DFT results

DFT (PBE) predicts that the (11-20) surface plane of AlGa2P2As in P3m1, trigonal (4.0 Å thick film) has an average nearest-neighbor distance of 2.332 Å, a film thickness t from the outermost nuclear positions of 2.653 Å and a minimum atomic pair distance r_min of 2.302 Å.
DFT (PBEsol) gives the (10-10) surface plane of ReZrSi in P-62m, hexagonal (6.0 Å thick film) an average nearest-neighbor distance of 2.550 Å, a film thickness t from the outermost nuclear positions of 4.581 Å and a minimum atomic pair distance r_min of 2.406 Å.
DFT (PBEsol) predicts that the (11-20) surface plane of In2NSb in R3m, rhombohedral (7.8 Å thick film) has an average nearest-neighbor distance of 2.306 Å, a film thickness t from the outermost nuclear positions of 7.500 Å and a minimum atomic pair distance r_min of 2.097 Å.
DFT (PBE) gives the (100) surface plane of Al4Sr in I4/mmm, tetragonal (6.7 Å thick film) an average nearest-neighbor distance of 2.830 Å, a film thickness t from the outermost nuclear positions of 4.783 Å and a minimum atomic pair distance r_min of 2.646 Å.
DFT (PBEsol) predicts that the (100) surface of NbCo2SbS2 in Pmn21 (7.2 Å film) has an average nearest-neighbor distance of 2.246 Å, a film thickness t from the outermost nuclear positions of 6.405 Å and a minimum atomic pair distance r_min of 2.114 Å.
DFT (PBE) predicts that the (11-20) surface of HfNbCN in R3m (9.6 Å film) has an average nearest-neighbor distance of 2.150 Å, a film thickness t from the outermost nuclear positions of 8.007 Å and a minimum atomic pair distance r_min of 2.081 Å.
DFT (PBEsol) gives a (001)-oriented slab of dibarium stannate (roughly 13 Å in thickness, outermost Ba sites occupied by Sr) an average nearest-neighbor distance of 2.231 Å, a thickness between the outermost atoms of 10.71 Å and a substituent–host NN distance in the slab of 2.704 Å.
r2SCAN meta-GGA gives the (11-20) surface plane of Ga2NP in R3m, rhombohedral (7.0 Å thick film) an average nearest-neighbor distance of 2.010 Å, a film thickness t from the outermost nuclear positions of 6.320 Å and a minimum atomic pair distance r_min of 1.874 Å.
DFT (PBE) predicts that the (111) surface plane of ruthenium metal in Fm-3m, cubic (4.4 Å thick film) has an average nearest-neighbor distance of 2.535 Å, a film thickness t from the outermost nuclear positions of 2.002 Å and a minimum atomic pair distance r_min of 2.535 Å.
DFT (PBEsol) predicts that the (001) surface plane of nickel (5.2 Å thick film) has an average nearest-neighbor distance of 2.415 Å, a film thickness t from the outermost nuclear positions of 3.365 Å and a minimum atomic pair distance r_min of 2.415 Å.
DFT (PBEsol) gives the (101) surface of stishovite (SiO2) in P42/mnm (11.3 Å film) an average nearest-neighbor distance of 1.715 Å, a film thickness t from the outermost nuclear positions of 10.75 Å and a minimum atomic pair distance r_min of 1.645 Å.
PBE+D3(BJ) predicts that a two-dimensional crystal of WSSe in R3m, rhombohedral (N = 4 layers) has an average nearest-neighbor distance of 2.453 Å, a thickness between the outermost atoms of 21.87 Å and a mean interlayer distance of 6.203 Å.
DFT (PBE) predicts that the (001) surface plane of FeSi-type AlPt (7.4 Å thick film) has an average nearest-neighbor distance of 2.545 Å, a film thickness t from the outermost nuclear positions of 5.600 Å and a minimum atomic pair distance r_min of 2.513 Å.
DFT (PBE) predicts that the (11-20) surface plane of AlScY2N4 in R-3m, rhombohedral (4.9 Å thick film) has an average nearest-neighbor distance of 2.118 Å, a film thickness t from the outermost nuclear positions of 3.449 Å and a minimum atomic pair distance r_min of 1.868 Å.
DFT (PBE) predicts that the (100) surface plane of NiCo2Si6 in I4/mmm, tetragonal (5.7 Å thick film) has an average nearest-neighbor distance of 2.304 Å, a film thickness t from the outermost nuclear positions of 3.812 Å and a minimum atomic pair distance r_min of 2.284 Å.
DFT (PBE) gives the (110) surface plane of AlAg2Mg in Fm-3m, cubic (9.2 Å thick film) an average nearest-neighbor distance of 2.808 Å, a film thickness t from the outermost nuclear positions of 7.276 Å and a minimum atomic pair distance r_min of 2.778 Å.
DFT (PBEsol) predicts that the (010) surface of LaCN2Cl in P21/m (6.0 Å film) has an average nearest-neighbor distance of 1.773 Å, a film thickness t from the outermost nuclear positions of 6.117 Å and a minimum atomic pair distance r_min of 1.213 Å.
DFT (PBEsol) gives a (111)-oriented slab of gold (roughly 13 Å in thickness, outermost Au sites occupied by Ti) an average nearest-neighbor distance of 2.685 Å, a thickness between the outermost atoms of 11.39 Å and a substituent–host NN distance in the slab of 2.500 Å.
DFT (PBEsol) gives a (100) film of HfSi (about 10 Å thick, with Ti for the outermost Hf) an average nearest-neighbor distance of 2.527 Å, a thickness between the outermost atoms of 8.288 Å and a substituent–host NN distance in the slab of 2.485 Å.
DFT (PBE) predicts that the (010) surface of orthorhombic PtSi in Pnma (3.6 Å film) has an average nearest-neighbor distance of 2.442 Å, a film thickness t from the outermost nuclear positions of 2.624 Å and a minimum atomic pair distance r_min of 2.442 Å.
DFT (PBEsol) gives the (100) surface plane of matlockite-type SrFBr in P4/nmm, tetragonal (8.4 Å thick film) an average nearest-neighbor distance of 2.630 Å, a film thickness t from the outermost nuclear positions of 6.558 Å and a minimum atomic pair distance r_min of 2.373 Å.
DFT (PBEsol) predicts that the (100) surface plane of PtRuMn2P2 in Pmn21, orthorhombic (7.3 Å thick film) has an average nearest-neighbor distance of 2.312 Å, a film thickness t from the outermost nuclear positions of 6.140 Å and a minimum atomic pair distance r_min of 2.267 Å.
DFT (PBE) gives the (10-10) surface plane of tungsten mononitride in P63mc, hexagonal (7.6 Å thick film) an average nearest-neighbor distance of 1.986 Å, a film thickness t from the outermost nuclear positions of 5.979 Å and a minimum atomic pair distance r_min of 1.929 Å.
PBE+D3(BJ) gives a two-dimensional crystal of BiLiCl4 in C2/m, monoclinic (1-layer) an average nearest-neighbor distance of 2.635 Å, a thickness between the outermost atoms of 3.137 Å, a lattice constant a of 3.907 Å and a b-axis lattice constant of 6.618 Å.
DFT (PBEsol) gives the (0001) surface plane of TlMo3Te3 in P63/m, hexagonal (6.8 Å thick film) an average nearest-neighbor distance of 2.762 Å, a film thickness t from the outermost nuclear positions of 4.741 Å and a minimum atomic pair distance r_min of 2.433 Å.
DFT (PBE) predicts that the (110) surface plane of Pt3Ir in P4/mmm, tetragonal (7.9 Å thick film) has an average nearest-neighbor distance of 2.701 Å, a film thickness t from the outermost nuclear positions of 5.864 Å and a minimum atomic pair distance r_min of 2.663 Å.
PBE+D3(BJ) predicts that a two-dimensional crystal of Sb4As3Br3 in C2/m, monoclinic (N = 2 layers) has an average nearest-neighbor distance of 2.806 Å, a thickness between the outermost atoms of 16.59 Å and a mean interlayer distance of 9.457 Å.
DFT (PBEsol) gives the (11-20) surface plane of NbTaNa2O6 in R-3, rhombohedral (11.0 Å thick film) an average nearest-neighbor distance of 1.967 Å, a film thickness t from the outermost nuclear positions of 10.36 Å and a minimum atomic pair distance r_min of 1.785 Å.
DFT (PBEsol) gives the (100) surface plane of cesium strontium bromide in Pnma, orthorhombic (16.8 Å thick film) an average nearest-neighbor distance of 3.075 Å, a film thickness t from the outermost nuclear positions of 15.32 Å and a minimum atomic pair distance r_min of 2.874 Å.
DFT (PBEsol) gives the (100) surface plane of WNb3Ta2C6 in C2/m, monoclinic (9.4 Å thick film) an average nearest-neighbor distance of 2.144 Å, a film thickness t from the outermost nuclear positions of 7.923 Å and a minimum atomic pair distance r_min of 2.078 Å.
DFT (PBEsol) predicts that the (10-10) surface plane of CrTi2N3 in P-3m1, trigonal (7.7 Å thick film) has an average nearest-neighbor distance of 1.924 Å, a film thickness t from the outermost nuclear positions of 6.675 Å and a minimum atomic pair distance r_min of 1.766 Å.
DFT (PBE) gives the (0001) surface plane of beta-germanium(IV) nitride in P63/m, hexagonal (6.2 Å thick film) an average nearest-neighbor distance of 1.811 Å, a film thickness t from the outermost nuclear positions of 5.329 Å and a minimum atomic pair distance r_min of 1.761 Å.